DFT results

* monoclinic HfO2 in P21/c, Ba on Hf's site next to a vacancy of O, on the O site with 3 Hf neighbours at a mean 2.08 Å, net spin 0 μB at charge -2 and 1 μB at charge -3: r2SCAN + one-dimensional multiphonon theory with HSE06 coupling (remark: a lower electronic state was found; one charge would lose its carrier to a band; such values missed their lab check badly, and real capture can be far faster) direct multiphonon capture cross-section at 300 K (electron capture at charge -2) 1e-22 cm²
* 4H-carborundum, complex formed by a C vacancy defect and vanadium substituting for Si, in the hh configuration (C on h, Si on h), M = 0 μB (q = -1) and 1 μB (q = -2), metastable structure at q = -2: HISS + one-dimensional multiphonon theory with HSE06 coupling (remark: from an extrapolated curve; such values missed their lab check badly, and real capture can be far faster) direct multiphonon capture cross-section at 300 K (electron capture at charge -1) 2.4e-17 cm²
* gallium mononitride, S_N-Mn_Ga pair, spin-polarized, total moment 3 μB at charge state +2 and 4 μB at charge state +1: HISS + one-dimensional multiphonon theory with HSE06 coupling (remark: the pair isn't bound at some charges; such values missed their lab check badly, and real capture can be far faster) direct multiphonon capture cross-section at 300 K (hole capture at charge +1) 9.6e-18 cm²
* β-trisilicon tetranitride, Vac_N-Al_Si pair, N site, CN = 3 (Si), d_avg = 1.73 Å, M = 0 μB (q = 0), 1 μB (q = -1): HSE06 + one-dimensional multiphonon theory (remark: other routes probably dominate; such values missed their lab check badly, and real capture can be far faster) direct multiphonon capture cross-section at 300 K (hole capture at charge -1) 1.2e-24 cm², direct multiphonon capture cross-section at 450 K (hole capture at charge -1) 7.6e-24 cm², direct multiphonon capture coefficient at 300 K (hole capture at charge -1) 1.4e-17 cm³/s
* aluminium nitride, Vac_Al-Ca_Al pair, net magnetization 2 μB (q = -2), 1 μB (q = -3), metastable geometry for q = -2: DD-r2SCAN + one-dimensional multiphonon theory with HSE06 coupling (remark: the pair isn't bound at some charges; the carrier changes its orbital on the way; from an extrapolated curve; other routes probably dominate; such values missed their lab check badly, and real capture can be far faster) direct multiphonon capture cross-section at 300 K (hole capture at charge -3) 3.6e-24 cm²
* rutile titanium(IV) oxide, point defect Au_Ti, spin-polarized, total moment 0 μB at charge state +1 and 1 μB at charge state 0: r2SCAN + one-dimensional multiphonon theory with HSE06 coupling (remark: one charge is never the lowest (negative U); depends on the cell's size; a lower state was found; from an extrapolated curve; other routes probably dominate; such values missed their lab check badly, and real capture can be far faster) direct multiphonon capture cross-section at 300 K (electron capture at charge +1) 2.8e-15 cm²
* zinc-blende GaAs in F-43m, interstitial Fe, net spin 4 μB at charge +2 and 3 μB at charge +1, in a metastable form at charge +1: DD-r2SCAN + one-dimensional multiphonon theory with HSE06 coupling (remark: from an extrapolated curve; such values missed their lab check badly, and real capture can be far faster) direct multiphonon capture cross-section at 300 K (hole capture at charge +1) 4.5e-17 cm²
* elemental silicon, C_i-Sn_Si pair, spin-polarized, total moment 0 μB at charge state 0 and 1 μB at charge state -1: HISS + one-dimensional multiphonon theory with HSE06 coupling (remark: such values missed their lab check badly, and real capture can be far faster) direct multiphonon capture cross-section at 300 K (electron capture at charge 0) 4.8e-14 cm²
* tetragonal strontium titanium oxide in I4/mcm, #140, point defect Pt_Ti, spin-polarized, total moment 1 μB at charge state +1 and 0 μB at charge state 0: HSE06 + one-dimensional multiphonon theory (remark: the carrier changes its orbital on the way; depends on the cell's size; may include a distortion of the host itself; other routes probably dominate; such values missed their lab check badly, and real capture can be far faster) direct multiphonon capture cross-section at 300 K (electron capture at charge +1) 1.7e-24 cm², direct multiphonon capture cross-section at 450 K (electron capture at charge +1) 1.4e-23 cm², direct multiphonon capture coefficient at 300 K (electron capture at charge +1) 1.9e-17 cm³/s, activation energy of the capture cross-section near 300 K (electron capture at charge +1) 0.10 eV
* germanium, S_Ge-Bi_Ge pair, spin-polarized, total moment 0 μB at charge state +1 and 1 μB at charge state 0: HSE06 + one-dimensional multiphonon theory (remark: it has rearranged away from the named sites; one charge is never the lowest (negative U); the carrier changes its orbital on the way; from an extrapolated curve; near or past the s-wave limit, so it only shows fast capture; such values missed their lab check badly, and real capture can be far faster) direct multiphonon capture cross-section at 300 K (electron capture at charge +1) 1.2e-13 cm², direct multiphonon capture cross-section at 150 K (electron capture at charge +1) 1.3e-13 cm², direct multiphonon capture cross-section at 450 K (electron capture at charge +1) 9.2e-14 cm², direct multiphonon capture coefficient at 300 K (electron capture at charge +1) 3e-06 cm³/s, activation energy of the capture cross-section near 300 K (electron capture at charge +1) -0.01 eV
* zinc-blende CdTe in F-43m, Ge on Cd's site, net spin 1 μB at charge +1 and 0 μB at charge 0: HSE06 + one-dimensional multiphonon theory (remark: from an extrapolated curve; other routes probably dominate; such values missed their lab check badly, and real capture can be far faster) direct multiphonon capture cross-section at 300 K (electron capture at charge +1) 7.2e-16 cm², direct multiphonon capture cross-section at 150 K (electron capture at charge +1) 1.2e-17 cm², direct multiphonon capture cross-section at 450 K (electron capture at charge +1) 3.7e-15 cm², direct multiphonon capture coefficient at 300 K (electron capture at charge +1) 2.7e-08 cm³/s, activation energy of the capture cross-section near 300 K (electron capture at charge +1) 0.12 eV
* A-type lanthanum(III) oxide, point defect Cu_La, spin-polarized, total moment 2 μB at charge state +2 and 1 μB at charge state +1: HSE06 + one-dimensional multiphonon theory (remark: it has rearranged away from the named sites; the same atoms are lower as another defect; the host also self-traps holes; from an extrapolated curve; such values missed their lab check badly, and real capture can be far faster) direct multiphonon capture cross-section at 300 K (hole capture at charge +1) 9.4e-18 cm², direct multiphonon capture cross-section at 150 K (hole capture at charge +1) 1.6e-18 cm², direct multiphonon capture cross-section at 450 K (hole capture at charge +1) 2.1e-17 cm², direct multiphonon capture coefficient at 300 K (hole capture at charge +1) 7.3e-11 cm³/s, activation energy of the capture cross-section near 300 K (hole capture at charge +1) 0.06 eV
* bixbyite indium sesquioxide, point defect Hg_In, In site, CN = 6 (O), d_avg = 2.19 Å, M = 0 μB (q = +1), 1 μB (q = 0): HISS + one-dimensional multiphonon theory with HSE06 coupling (remark: a lower electronic state was found; other routes probably dominate; depends on where the coupling is taken; such values missed their lab check badly, and real capture can be far faster) direct multiphonon capture cross-section at 300 K (electron capture at charge +1) 9.5e-23 cm²
* alpha-Al2O3 in R-3c, C on Al's site next to a vacancy of O, net spin 0 μB at charge +3 and 1 μB at charge +2, in a metastable form at charge +2: r2SCAN + one-dimensional multiphonon theory with HSE06 coupling (remark: it has rearranged away from the named sites; one charge is never the lowest (negative U); an unsure charge correction; from an extrapolated curve; other routes probably dominate; such values missed their lab check badly, and real capture can be far faster) direct multiphonon capture cross-section at 300 K (electron capture at charge +3) 4.7e-21 cm²
* cubic yttrium(III) oxide, point defect Cu_Y, at the Y site with 6 O neighbors (average distance 2.28 Å), spin moment 2 μB in the 0 charge state and 1 μB in the -1 charge state, with the -1 charge state in a metastable structure: r2SCAN + one-dimensional multiphonon theory with HSE06 coupling (remark: the host also self-traps holes; from an extrapolated curve; other routes probably dominate; such values missed their lab check badly, and real capture can be far faster) direct multiphonon capture cross-section at 300 K (hole capture at charge -1) 3.3e-15 cm²
* HfZrO4 in Pc, Y on Zr's site, net spin 2 μB at charge +1 and 1 μB at charge 0: HISS + one-dimensional multiphonon theory with HSE06 coupling (remark: the same atoms are lower as another defect; the host also self-traps holes; near or past the s-wave limit, so it only shows fast capture; such values missed their lab check badly, and real capture can be far faster) direct multiphonon capture cross-section at 300 K (hole capture at charge 0) 1.7e-14 cm²
* α-quartz silicon(IV) oxide, Vac_O-F_O pair, spin-polarized, total moment 0 μB at charge state +1 and 1 μB at charge state 0: HSE06 + one-dimensional multiphonon theory (remark: one vibration describes it poorly; from an extrapolated curve; near or past the s-wave limit, so it only shows fast capture; depends on where the coupling is taken; such values missed their lab check badly, and real capture can be far faster) direct multiphonon capture cross-section at 300 K (electron capture at charge +1) 5.2e-13 cm², direct multiphonon capture cross-section at 150 K (electron capture at charge +1) 9.6e-13 cm², direct multiphonon capture cross-section at 450 K (electron capture at charge +1) 3.7e-13 cm², direct multiphonon capture coefficient at 300 K (electron capture at charge +1) 8.6e-06 cm³/s, activation energy of the capture cross-section near 300 K (electron capture at charge +1) -0.02 eV
* β-gallia in C2/m, #12, Vac_Ga-F_O pair, Ga site: 4-fold O coordination, mean distance 1.84 Å, O site: 3-fold Ga coordination, mean distance 1.91 Å, net moment 2 μB (q = 0) and 1 μB (q = -1): HSE06 + one-dimensional multiphonon theory (remark: the carrier changes its orbital on the way; the host also self-traps holes; from an extrapolated curve; near or past the s-wave limit, so it only shows fast capture; such values missed their lab check badly, and real capture can be far faster) direct multiphonon capture cross-section at 300 K (hole capture at charge -1) 9.3e-14 cm², direct multiphonon capture cross-section at 150 K (hole capture at charge -1) 2e-13 cm², direct multiphonon capture cross-section at 450 K (hole capture at charge -1) 5.6e-14 cm², direct multiphonon capture coefficient at 300 K (hole capture at charge -1) 5.6e-07 cm³/s, activation energy of the capture cross-section near 300 K (hole capture at charge -1) -0.03 eV
* hexagonal germanium oxide, point defect B_Ge, net magnetization 2 μB (q = +1), 1 μB (q = 0), metastable geometry for q = 0: HSE06 + one-dimensional multiphonon theory (remark: the same atoms are lower as another defect; the carrier changes its orbital on the way; from an extrapolated curve; such values missed their lab check badly, and real capture can be far faster) direct multiphonon capture cross-section at 300 K (hole capture at charge 0) 2.9e-16 cm², direct multiphonon capture cross-section at 150 K (hole capture at charge 0) 2.4e-16 cm², direct multiphonon capture cross-section at 450 K (hole capture at charge 0) 3.2e-16 cm², direct multiphonon capture coefficient at 300 K (hole capture at charge 0) 1.1e-09 cm³/s, activation energy of the capture cross-section near 300 K (hole capture at charge 0) 0.01 eV
* rutile SnO2 in P42/mnm, S on O's site, net spin 1 μB at charge +5 and 0 μB at charge +4: HISS + one-dimensional multiphonon theory with HSE06 coupling (remark: one charge is never the lowest (negative U); the same atoms are lower as another defect; it has rearranged away from the named sites; an unsure charge correction; such values missed their lab check badly, and real capture can be far faster) direct multiphonon capture cross-section at 300 K (electron capture at charge +5) 6.8e-17 cm²
* zircon (ZrSiO4), point defect F_O, spin-polarized, total moment 0 μB at charge state +1 and 1 μB at charge state 0: HISS + one-dimensional multiphonon theory with HSE06 coupling (remark: one charge is never the lowest (negative U); near or past the s-wave limit, so it only shows fast capture; such values missed their lab check badly, and real capture can be far faster) direct multiphonon capture cross-section at 300 K (electron capture at charge +1) 3.4e-13 cm²
* BN in F-43m, Cr on B's site, net spin 3 μB at charge 0 and 4 μB at charge -1: HISS + one-dimensional multiphonon theory with HSE06 coupling (remark: such values missed their lab check badly, and real capture can be far faster) direct multiphonon capture cross-section at 300 K (electron capture at charge 0) 6.1e-19 cm²
* zinc monoxide, point defect P_O, spin-polarized, total moment 1 μB at charge state +2 and 0 μB at charge state +1: DD-r2SCAN + one-dimensional multiphonon theory with HSE06 coupling (remark: one charge is never the lowest (negative U); other routes probably dominate; such values missed their lab check badly, and real capture can be far faster) direct multiphonon capture cross-section at 300 K (electron capture at charge +2) 1.9e-18 cm²
* c-boron monoarsenide, point defect Ni_B, spin-polarized, total moment 2 μB at charge state -1 and 1 μB at charge state -2: r2SCAN + one-dimensional multiphonon theory with HSE06 coupling (remark: such values missed their lab check badly, and real capture can be far faster) direct multiphonon capture cross-section at 300 K (electron capture at charge -1) 2.8e-18 cm²
* monoclinic indium gallium zinc oxide in P2/m, #10, Vac_Ga-Hf_In pair, cation-ordered structure, In site coordinated by 6 O, average distance 2.19 Å, total magnetic moment 1 μB for q = +1 and 2 μB for q = 0, metastable configuration for q = +1: DD-r2SCAN + one-dimensional multiphonon theory with HSE06 coupling (remark: may be a broken-symmetry spin state; one charge is never the lowest (negative U); the carrier changes its orbital on the way; from an extrapolated curve; near or past the s-wave limit, so it only shows fast capture; such values missed their lab check badly, and real capture can be far faster) direct multiphonon capture cross-section at 300 K (hole capture at charge 0) 2.2e-14 cm²